Relaxed structures from a DFT study of CH3C(CH2)OH adsorbed on Al-terminated NiAl(100)

They can include metastable forms and reference structures, such as a clean host or a free molecule. Learned potentials proposed many of the starting structures, and made any amorphous part.

A slab (Al48C3H6Ni36O), relaxed in rev-vdW-DF2 with the first 48 atoms held:
94
Lattice="10.3862 0 0 -3.9947 9.5872 0 0 0 25" pbc="T T F"
Al 1.997 0.4 6
Al 5.992 1.198 6
Al -0.399 1.997 6
Al 3.595 2.796 6
Al 7.59 3.595 6
Al 1.198 4.394 6
Al 5.193 5.193 6
Al -1.198 5.992 6
Al 2.796 6.791 6
Al 6.791 7.59 6
Al 0.399 8.389 6
Al 4.394 9.188 6
Ni 0 0 7.44
Ni 3.995 0.799 7.44
Ni 7.989 1.598 7.44
Ni 1.598 2.397 7.44
Ni 5.593 3.196 7.44
Ni -0.799 3.995 7.44
Ni 3.196 4.794 7.44
Ni 7.19 5.593 7.44
Ni 0.799 6.392 7.44
Ni 4.794 7.19 7.44
Ni -1.598 7.989 7.44
Ni 2.397 8.788 7.44
Al 1.997 0.4 8.881
Al 5.992 1.198 8.881
Al -0.399 1.997 8.881
Al 3.595 2.796 8.881
Al 7.59 3.595 8.881
Al 1.198 4.394 8.881
Al 5.193 5.193 8.881
Al -1.198 5.992 8.881
Al 2.796 6.791 8.881
Al 6.791 7.59 8.881
Al 0.399 8.389 8.881
Al 4.394 9.188 8.881
Ni 0 0 10.321
Ni 3.995 0.799 10.321
Ni 7.989 1.598 10.321
Ni 1.598 2.397 10.321
Ni 5.593 3.196 10.321
Ni -0.799 3.995 10.321
Ni 3.196 4.794 10.321
Ni 7.19 5.593 10.321
Ni 0.799 6.392 10.321
Ni 4.794 7.19 10.321
Ni -1.598 7.989 10.321
Ni 2.397 8.788 10.321
Al -1.2 6.01 11.747
Al 0.416 8.375 11.748
Al 1.988 0.397 11.766
Al 6.008 1.193 11.768
Al -0.414 1.99 11.796
Al 3.59 2.801 11.769
Al 7.57 3.583 11.768
Al 1.201 4.36 11.766
Al 5.185 5.189 11.764
Al 2.804 6.796 11.778
Al 6.785 7.618 11.761
Al 4.416 9.211 11.801
Ni 3.987 0.788 13.165
Ni -0.857 4.032 13.194
Ni 7.196 5.632 13.157
Ni 0.807 6.32 13.177
Ni 4.807 7.193 13.213
Ni 0.087 0.028 13.346
Ni 1.626 2.337 13.279
Ni 5.559 3.167 13.27
Ni 3.191 4.782 13.283
Ni -1.613 8.018 13.252
Ni 2.453 8.813 13.319
Ni 7.938 1.621 13.366
Al 0.422 8.303 14.494
Al 5.904 1.184 14.641
Al -0.41 2.061 14.613
Al 7.552 3.673 14.608
Al 1.151 4.367 14.605
Al 5.227 5.214 14.592
Al -1.205 6.013 14.605
Al 2.796 6.772 14.622
Al 6.791 7.563 14.62
Al 4.46 9.184 14.644
Al 3.578 2.834 14.666
Al 2.095 0.373 14.772
O 5.189 1.329 16.425
C 3.798 2.002 16.538
C 2.727 0.905 16.644
H 5.265 0.591 17.069
H 1.865 1.344 17.177
H 3.071 0.059 17.276
H 4.72 3.624 17.66
C 3.899 2.896 17.756
H 2.959 3.458 17.868
H 4.051 2.31 18.683

A slab (Al48C3H6Ni36O), relaxed in rev-vdW-DF2 with the first 48 atoms held:
94
Lattice="10.3862 0 0 -3.9947 9.5872 0 0 0 25" pbc="T T F"
Al 1.997 0.4 6
Al 5.992 1.198 6
Al -0.399 1.997 6
Al 3.595 2.796 6
Al 7.59 3.595 6
Al 1.198 4.394 6
Al 5.193 5.193 6
Al -1.198 5.992 6
Al 2.796 6.791 6
Al 6.791 7.59 6
Al 0.399 8.389 6
Al 4.394 9.188 6
Ni 0 0 7.44
Ni 3.995 0.799 7.44
Ni 7.989 1.598 7.44
Ni 1.598 2.397 7.44
Ni 5.593 3.196 7.44
Ni -0.799 3.995 7.44
Ni 3.196 4.794 7.44
Ni 7.19 5.593 7.44
Ni 0.799 6.392 7.44
Ni 4.794 7.19 7.44
Ni -1.598 7.989 7.44
Ni 2.397 8.788 7.44
Al 1.997 0.4 8.881
Al 5.992 1.198 8.881
Al -0.399 1.997 8.881
Al 3.595 2.796 8.881
Al 7.59 3.595 8.881
Al 1.198 4.394 8.881
Al 5.193 5.193 8.881
Al -1.198 5.992 8.881
Al 2.796 6.791 8.881
Al 6.791 7.59 8.881
Al 0.399 8.389 8.881
Al 4.394 9.188 8.881
Ni 0 0 10.321
Ni 3.995 0.799 10.321
Ni 7.989 1.598 10.321
Ni 1.598 2.397 10.321
Ni 5.593 3.196 10.321
Ni -0.799 3.995 10.321
Ni 3.196 4.794 10.321
Ni 7.19 5.593 10.321
Ni 0.799 6.392 10.321
Ni 4.794 7.19 10.321
Ni -1.598 7.989 10.321
Ni 2.397 8.788 10.321
Al 1.997 0.396 11.747
Al 3.621 2.785 11.721
Al 2.773 6.806 11.739
Al 6.004 1.221 11.784
Al -0.399 2.028 11.764
Al 7.623 3.625 11.813
Al 1.178 4.399 11.764
Al 5.224 5.186 11.773
Al -1.222 5.975 11.823
Al 6.779 7.566 11.773
Al 0.387 8.344 11.777
Al 4.385 9.19 11.762
Ni 0.003 0.016 13.125
Ni 3.2 4.802 13.094
Ni 3.987 0.727 13.17
Ni 8.032 1.615 13.239
Ni 1.625 2.429 13.21
Ni 4.741 7.151 13.219
Ni 5.663 3.249 13.341
Ni 0.794 6.313 13.347
Ni -1.685 7.996 13.265
Ni 2.395 8.809 13.253
Ni -0.66 3.989 13.413
Ni 7.088 5.628 13.418
Al 3.637 2.711 14.437
Al 1.971 0.421 14.605
Al 6.002 1.184 14.624
Al -0.338 1.94 14.633
Al 7.666 3.595 14.647
Al -1.23 6.019 14.648
Al 2.759 6.853 14.554
Al 0.351 8.386 14.601
Al 4.44 9.216 14.601
Al 5.033 5.157 14.743
Al 6.684 7.666 14.656
Al 1.402 4.369 14.765
O 3.185 6.652 16.42
C 2.581 4.351 16.5
C 3.83 5.247 16.511
H 3.89 7.322 16.605
H 2.921 3.303 16.679
H 1.968 4.578 17.398
C 4.577 5.209 17.83
H 5.399 5.944 17.86
H 5.027 4.212 17.954
H 3.902 5.391 18.686
